Simulation summary

| Crystal | Theory | Remark | Adatom–surface-atom exchange energy [eV] |
|---|---|---|---|
| a single Co adatom on Ru(0001) with In in a quarter of its top layer | PBEsol | the added element's arrangement is assumed | -0.894 |
| lone Al ad-atom on Mo(100) | PBEsol | - | 0.024 |